DFT results

formula, symmetry, case, theory, remark, result
gas-phase reaction Ir(CO)3 → Ir(CO)2 + CO, -, -, r2SCAN-D4//PBE0-D3(BJ), not checked against measurements; spin-orbit coupling is treated only roughly, "bond dissociation enthalpy, ΔH_298 174.5 kJ mol⁻¹"
"SiO2 (amorphous, Si-CH3 coverage 4.1 nm⁻²)", -, "etch step (*O)3Si(CH3) + HCl(g) → (*O)2SiCl(CH3) + *OH (HCl breaking the Si-O back bond), Si site, reactant r(Si-O) = 1.61, 1.64, 1.66 Å and r(Si-C) = 1.84 Å, rupture of the 1.66 Å bond, A_cell = 1.45 nm²", HSE06-D3(BJ)//r2SCAN+rVV10 with a CCSD(T) cluster correction, not checked against measurements; may include the release of crowding strain; one patch of a glass that a learned potential made; one site of one small amorphous model, relative energy of the product (separated reactants = 0) -0.92 eV
CaPtSi, P21/c, "r2SCAN structure, axes b < a < c", r2SCAN + SOC + Boltzmann transport with a constant mean free path, the same calculation in r2SCAN missed its lab check; a component's sign depends on the scattering that is assumed, "ordinary Hall coefficient R0 in the weak-field limit at 295 K, averaged over directions (negative for electron-like carriers) 2.75 ×10⁻¹⁰ m³/C"
zinc blende gallium monoarsenide, F-43m, "I substitutional on As (I_As), defect charge +2, concentration 1e20 cm⁻³, carrier-phonon scattering not included", PBEsol (partly with r2SCAN force constants) + T-matrix and Boltzmann transport, the same calculation in r2SCAN missed its lab check on dopants that give free carriers, average defect scattering rate of 0.5 THz phonons from mass contrast alone 0.0078 ns⁻¹; average defect scattering rate of 1 THz phonons from mass contrast alone 0.18 ns⁻¹; average defect scattering rate of 1.5 THz phonons from mass contrast alone 2.2 ns⁻¹; average defect scattering rate of 2 THz phonons from mass contrast alone 12 ns⁻¹; average defect scattering rate of 3 THz phonons from mass contrast alone 6.3 ns⁻¹; average defect scattering rate of 4 THz phonons from mass contrast alone 4.7 ns⁻¹
O interstitial in amorphous InGaZnO4 (cooling rate 270 K/ps), -, "at a site where it rests at charge 0 as a peroxide ion, with O bonded to Zn at 2.00 Å, In at 2.09 Å, and O bonded to In at 2.12 Å, Zn at 2.27 Å, Zn at 2.32 Å, Fermi level at the conduction band minimum, against ½O2", HSE06, "a learned potential made the glass; not checked against measurements, and a related check on crystals missed; one site in one model", formation energy of the defect in the 0 charge state 0.80 eV
reaction CrOF2(g) + e⁻ → CrOF(g) + F⁻(g), -, -, B2GP-PLYP-D3(BJ)//ωB97X-D3(BJ), not checked against measurements; spin-contaminated, thermodynamic threshold (T = 0 K) 1.61 eV
amorphous HfO2 with 6.7 OH per nm², -, "reaction O-H* + Ru(EtCp)(dmpd) → O-Ru(EtCp)* + Hdmpd (Ru(EtCp)(dmpd) = (2,4-dimethylpentadienyl)(ethylcyclopentadienyl)ruthenium), 1.19 nm² cell, gas at 10 Pa", transition-state theory on ωB97M-V//r2SCAN+rVV10, not checked against measurements; one patch of a glass that a learned potential made, "Ea for desorption of the gaseous product (Arrhenius, 250 °C) 0.88 eV; lg(k_des/s⁻¹) for gaseous product desorption, T = 250 °C 11.6"
gaseous SiMe2(NHMe), -, name: dimethyl(methylamido)silicon, ωB97M-V without VV10//ωB97X-D3(BJ), not checked against measurements, isotropic static electronic polarizability 12.5 Å^3
pristine Co(0001), -, "reaction Ru(C6H6)(chd) → Ru(chd)* + C6H6* (Ru(C6H6)(chd) = (benzene)(1,3-cyclohexadiene)ruthenium), at a gas pressure of 10 Pa, in a 0.84 nm² simulation cell", transition-state theory on rev-vdW-DF2//r2SCAN+rVV10, this method missed its lab check on sticking probabilities; a higher saddle may lie on the way; crowded by its periodic images; the saddle may be that of another motion, log10 of the back-reaction rate constant in s⁻¹ at 250 °C 2.8
the gas-phase dissociative electron attachment e⁻ + n-Si4H10 → SiH3SiH2SiH2SiH2 + H⁻, -, parent molecule: tetrasilane, CCSD(T)//ωB97X-D3(BJ), not checked against measurements, thermodynamic threshold (T = 0 K) 3.03 eV
GaN, P63mc, "ordered alloy with In on 1 of 2 Ga sites, wurtzite structure, neutral GaInN2 cell of symmetry P3m1, In fills whole (0001) planes, in tension along [0001], other stresses relaxed", RPBE, -, true stress at 13.8% tensile strain 22.5 GPa; true stress at 15% tensile strain 22.4 GPa; true stress at 15.6% tensile strain 21.8 GPa; true stress at 16.2% tensile strain 21.2 GPa; true stress at 17.5% tensile strain 19.5 GPa
the reaction CH3CH2C(O)CCCHCHCH* + O* → CH3CH2C(O)CCCHCHC* + OH* on Mo(321), -, -, RPBE//rev-vdW-DF2, not checked against measurements, ΔE_rxn (species adsorbed separately) 0.08 eV
Rh(C2H4)Cl2* fragmentation step giving RhCl2* + C2H4* on a RhAl(110) slab with an Al/Rh mixed termination, -, -, rev-vdW-DF2, DFT didn't follow the whole path, "rhodium-carbon distance in the activated complex (bond being broken) 2.30 Å; imaginary frequency of the transition state (magnitude, rigid slab) 139 cm-1; q_Bader(ads) at the TS -1.45 e; ZPE(TS) − ZPE(reactant state) -0.07 eV"
cyclo[CCCHCHCH] adsorbed on Co/Si-terminated CoSi(100), -, -, RPBE//rev-vdW-DF2, the same calculation in rev-vdW-DF2 missed its lab check, ΔEf [CH4(g)/H2(g) reference] 7.82 eV
"clean (010) face of orthorhombic NiSi (Pnma, shortest axis b)", -, "O atom (in OH; bonded to H, and to Si of the surface; donating an H bond to O) of reacted H2O2 (split into 2 × OH (on Si)), at a coverage of 0.89/nm²", RPBE ΔSCF on r2SCAN+rVV10 geometries, "its lab check passed, but had no case like this; the thin slab distorts; the surface is metastable, as it has a lower form; other products may be lower", "O 1s core-level binding energy (CLBE, Fermi-level reference, aligned to one measured peak) 531.15 eV"
perovskite SrHfO3 with 2 Y substituting for Hf and 1 O vacancy per 8 formula units, -, "Pm-symmetry configuration, lowest in energy of those found, stress σ = 0, pseudocubic directions with c ≥ b ≥ a", PBEsol on r2SCAN+rVV10 geometries, not checked against measurements, average a-axis dynamical effective charge of yttrium 2.94 e; mean yttrium dynamical effective charge along the b axis 4.25 e; mean Z*cc(Y) 4.31 e; average a-axis dynamical effective charge of oxygen -2.61 e; mean oxygen dynamical effective charge along the b axis -2.67 e; mean Z*cc(O) -2.66 e
CH2C(C)CH2 adsorbed on Ru(0001), -, -, optB88-vdW//rev-vdW-DF2, the same calculation in rev-vdW-DF2 missed its lab check, ΔEf [CH4(g)/H2(g) reference] 3.30 eV
removal of one fluorine atom from an isolated TaF5 molecule to leave TaF4, -, -, PBE0-D3(BJ)//ωB97X-D3(BJ), not checked against measurements, ΔE_diss(0 K) 5.88 eV
wurtzite ZnO(10-10) (initially clean) at a coverage of 1.5 HCl/nm², -, "reaction HCl(g) → HCl(surface, split or whole), periodic surface cell, 1.34 nm² in area", RPBE//r2SCAN+rVV10, not checked against measurements, mean energy of reaction for building up this coverage from zero -1.78 eV; average reaction energy from 0.7 per nm² to this coverage -1.94 eV
adsorbed CH3NHCHC on Ni(111), -, -, r2SCAN+rVV10//rev-vdW-DF2, the same calculation in rev-vdW-DF2 missed its lab check, "formation energy relative to CH4(g), NH3(g) and H2(g) 3.23 eV"
amorphous InGaZnO_x (In/Ga/Zn molar ratio 2/2/1), -, "Ga atom (bonded to 5 O; 3.48 Å from the defect) at interstitial H (charge -1; as a hydroxyl; nearest metals Ga at 2.4 Å, Zn at 2.6 Å, Zn at 2.6 Å, In at 2.8 Å and Ga at 2.9 Å)", HSE06 on r2SCAN geometries, "such values missed their lab check; a learned potential made the glass; it may ionize in a larger cell; metals trap two of the electrons, and in HSE06 such forms are almost never as stable as charge +1", ⁷¹Ga C_Q -26.5 MHz
Ni2Al3, P-3m1, "Ru substitutional on Al (Ru_Al), Al(2d) site", PBEsol + defect scattering theory, not checked against measurements, "Δρ0,avg/c in the dilute limit 54.1 μΩ cm per at.%"
bare Rh(111) surface, -, "surface Rh atom (bonded to 9 Rh, and to C of the adsorbate; 0.1 Å above the adsorbate-free surface's top heavy atom; one of 6 alike) beside reacted W(CO)6 (split into C4O4W (on Rh) and 2 × CO (on Rh)), at a coverage of 1.01/nm²", RPBE ΔSCF on r2SCAN+rVV10 geometries, "its lab check passed, but had no case like this; other products may be lower", "Rh 3d5/2 core-level binding energy (CLBE, Fermi-level reference, aligned to one measured peak) 306.87 eV; Rh 3d5/2 chemical shift referenced to the substrate's own Rh 3d5/2 line -0.35 eV"
Pca2_1 Hf0.5Zr0.5O2 (101) slab in vacuum (8 cation layers), -, "polarization along the c axis, alternating Hf/Zr layers, per 37 Å² surface cell: 3 adsorbed H2O per side, 1 H⁺ moved from the positive to the negative side", r2SCAN+rVV10, not checked against measurements, "E_surf (mean of both faces, relative to the crystal and free H2O at 0 K) -0.09 J m-2; relative energy (references: bulk monoclinic P21/c and free H2O, 0 K) 12.9 meV per cation; energy of the parent bulk crystal relative to the bulk monoclinic (P21/c) phase 38.7 meV per cation; ΔE per cell for H2O uptake by the bare film (ΔE < 0 is favorable) -10.553 eV"
"the aqueous conversion of [MoO(O2)2(H2O)2] (distorted pentagonal bipyramidal, singlet, ligand bound by 4 O) to [MoO(O2)2(H2O)] (pentagonal pyramidal, singlet, ligand bound by 4 O)", -, "balanced by liquid water; ligand, in any protonation state: peroxide", PBE0-D3(BJ)/SMD//B3LYP-D4 with no outer waters, not checked against measurements, standard Gibbs free energy change at 25 °C -2.2 kJ mol⁻¹
"H2O adsorbed on chlorinated rutile TiO2(110), with 2.6 terminal Cl and 2.6 bridging Cl per nm²", -, "coverage 0.87 per nm², intact", rev-vdW-DF2//r2SCAN+rVV10, not checked against measurements; depends on the slab's thickness, "electronic adsorption energy ΔE_ads, exothermic negative -1.14 eV"
the gas-phase dissociative electron attachment e⁻ + InCl2(NH2) → InCl(NH2) + Cl⁻, -, -, PBE0-D3(BJ)//ωB97X-D3(BJ), not checked against measurements, thermodynamic threshold (T = 0 K) 0.26 eV
amorphous InGaZnO_x (In/Ga/Zn molar ratio 2/1/1), -, "In atom (bonded to 6 O; 2.63 Å from the defect) at interstitial H (charge -1; as a hydroxyl; nearest metals In at 2.6 Å, Zn at 2.6 Å, In at 2.6 Å, In at 2.6 Å and Zn at 2.7 Å)", r²SCAN, "not checked against measurements; a learned potential made the glass; it may ionize in a larger cell; metals trap two of the electrons, and in HSE06 such forms are almost never as stable as charge +1; without the cell's charged background, about 0.2 eV higher per unit of positive charge; with the core hole its sign may differ", "initial-state contribution to the In 1s binding energy shift from the average over In atoms in the defect-free film -0.20 eV; In 1s BE shift (initial state only, same atom, defective minus pristine) 0.16 eV"
the aqueous equilibrium [Cu(H2O)4]⁺ + C2H4NO2⁻ ⇌ [Cu(C2H4NO2)(H2O)] + 3 H2O, -, "ligand, in any protonation state: glycinate", PBE0-D3(BJ)/SMD//B3LYP-D4 with 12 explicit outer waters, the same calculation in ωB97M-V/SMD missed its lab check; the method's mean absolute error on like measurements is 2.2 log units, common logarithm of the equilibrium binding constant at 25 °C 7.4
clean TiN(100), -, "reaction MoF6 → MoF5* + F* at a full inhibitor layer of bis(dimethylamino)dimethylsilane (bound by SiMe2(NMe2)2 → SiC4H12N* + C2H6N*; 1.1 per nm²), less one molecule per cell,, at a gas pressure of 10 Pa, in a 1.78 nm² simulation cell", transition-state theory on optB88-vdW//r2SCAN+rVV10, "not checked against measurements; a higher saddle may lie on the way; the rate leaves out the wait in a deeper state, so may be far too fast; with estimated vibrations", Arrhenius activation energy of the surface reaction starting from the adsorbed state at 400 °C 0.62 eV; base-10 logarithm of the unimolecular rate constant from the adsorbed state in s⁻¹ at 400 °C 8.6; log10 of the back-reaction rate constant in s⁻¹ at 400 °C -4.2; log10 of the reaction probability at 400 °C 0.0
cyclo[CH2CH2CH2CHCHCH] surface species on iridium (211), -, -, optB88-vdW//rev-vdW-DF2, the same calculation in rev-vdW-DF2 missed its lab check, ΔEf [CH4(g)/H2(g) reference] 2.98 eV
calcium difluoride (CaF2), Fm-3m, "cubic fluorite, shear plane (111), shear direction [11-2], all other σij = 0", r²SCAN, past the first instability in r2SCAN, strain energy at 17.5% shear strain 61.1 meV/atom; strain energy at 21% shear strain 85.8 meV/atom; strain energy at 24.5% shear strain 111.4 meV/atom; strain energy at 25.4% shear strain 117.9 meV/atom; strain energy at 26.2% shear strain 123.4 meV/atom; strain energy at 27.1% shear strain 129.4 meV/atom